Simulation summary

Calculations on neutral hydrogen in an interstitial position in WMo<sub>3</sub>N<sub>4</sub> in P-6m2, No. 187 (32-atom cell, from the pure elements) with vdW-DF-C09 (remark: doubtful: it includes the strain energy of another functional's geometry) yield a formation energy of 1.45 eV.
With LAK, we obtain for a neutral sulfur-site vacancy in MnS in R-3m, No. 166 (28-atom cell) a net spin magnetization integrated over the cell of 0.000 μ_B and a highest spin magnetic moment among all atomic sites of 4.378 μ_B.
Calculations on Cs<sub>4</sub>WSeO<sub>6</sub> in P3, No. 143 with HSE06 yield a calculated energy band gap of 3.70 eV.
With MACE-MPA-0 (machine-learned potential), we obtain for VSnH in P-6m2, No. 187 (remark: doubtful: it relaxed to a cell whose proportions differ from the given one's by over 8%; without LO-TO splitting) a maximum zone-center phonon frequency (no LO-TO splitting) of 1226 cm⁻¹.
Calculations on Mg<sub>4</sub>Si<sub>3</sub>GeN<sub>8</sub> in P1, No. 1 with PBEsol yield a hole effective mass (harmonic mean over directions) of 1.538 m₀.
Calculations on Na<sub>3</sub>BaSr<sub>2</sub>P<sub>3</sub> in Amm2, No. 38 with PBEsol yield a speed of sound (longitudinal, polycrystalline) of 4.733 km/s, a transverse elastic wave velocity in the polycrystal of 2.866 km/s and an elastic-constant Debye temperature T<sub>D</sub> of 319.8 K.
Calculations on the (010) surface of Au3Ag in C2/m (4.3 Å film) with MACE-MPA-0 (machine-learned potential) yield a specific surface energy of 0.91 J/m2.
With PET-MAD-S 1.6 (machine-learned potential), we obtain for a phosphorus-on-carbon substitution in Ti<sub>3</sub>AlC in R-3m, No. 166 (1 in 7) a substitution energy of 1.28 eV.